Simulation summary

Formula, Symmetry, Theory, Result
Pb2SCl2, P-3m1, r2SCAN+rVV10, effective mass of electrons in the (001) plane 0.29 m_0; m_e*[001] 28 m_0
Cl4CsRe, Ama2, r2SCAN+rVV10, m_e*[001] 21 m_0; electron effective mass along [100] 28 m_0
MnGaF5·2H2O, Imma, r2SCAN+U, electron effective mass along [100] 0.51 m_0; b-axis electron effective mass 0.55 m_0; m_e*[001] 0.57 m_0
C15H16N2O5S, P-1, r2SCAN+rVV10, m_e* at 3° from [101] 7.8 m_0
AmCa2O6Sb, Pc, DFT (r2SCAN), electron effective mass at 8° from c* 5.3 m_0; b-axis electron effective mass 16 m_0; electron effective mass m_e* at 8° from a 21 m_0
Cs5PaS5, C2, r2SCAN+rVV10, b-axis electron effective mass 28 m_0
Cl4LiNa2Tl, Cmcm, r2SCAN+rVV10, electron effective mass along [100] 0.54 m_0; m_e*[001] 2.1 m_0; b-axis electron effective mass 9.3 m_0
C3H12GaP, P21/m, r2SCAN+rVV10, electron effective mass at 16° from the c axis 0.58 m_0; b-axis electron effective mass 0.73 m_0; electron mass in a direction 16° away from the perpendicular to the b–c plane 0.97 m_0
MnNaO4V, Pnma, r2SCAN+U, electron effective mass along [100] 4.9 m_0; b-axis electron effective mass 35 m_0
CsNa2TiBr6, P1, r2SCAN+U+rVV10, electron effective mass at 9° from the c axis 4.3 m_0; m_e* at 13° from the (010) plane normal 16 m_0; electron mass in a direction 12° away from the perpendicular to the b–c plane 34 m_0
BaIr2P2, P3_221, DFT (r2SCAN), effective mass of electrons in the (001) plane 0.79 m_0; m_e*[001] 0.30 m_0
KCdBr2Cl, P21/m, r2SCAN+rVV10, b-axis electron effective mass 0.33 m_0; m_e* at 14° from [10−1] 0.43 m_0; m_e* at 12° from [101] 0.51 m_0
Na2PuScSe4, P2/m, r2SCAN+rVV10, b-axis electron effective mass 6.3 m_0; electron effective mass m_e* at 2° from a 26 m_0
cesium tetragermanate (Cs2Ge4O9), P6_3/m, DFT (r2SCAN), effective mass of electrons in the (001) plane 0.43 m_0; m_e*[001] 0.32 m_0
Cs2HPZn, P2_1/m, r2SCAN+rVV10, b-axis electron effective mass 0.49 m_0; electron effective mass along [101] 0.65 m_0; m_e* at 19° from [10−1] 1.2 m_0
Br3H4MgN, P6_3, r2SCAN+rVV10, effective mass of electrons in the (001) plane 0.33 m_0; m_e*[001] 0.34 m_0